[PBE0@PBE] BaAl2SnO6 in R32, at 7.5 GPa: theoretical bandgap = 2.38 eV
[PBE+D3] ordered Al0.5In0.5 in P-6m2, No. 187 (remark: doubtful): avg. Fermi velocity vF = 15.46 10⁵ m/s
[PET-MAD-S 1.6+D3(BJ) (machine-learned potential)] HfS2 in Fd-3m, +2% biaxial strain in the (111) plane, other dimensions held: strain-induced change in total energy = 6.746 meV atom⁻¹, mean in-plane stress (negative in compression) = 2.294 GPa
[PBE] Ga2Al3BN6 in Cm, No. 8: CBM effective mass = 0.29 mₑ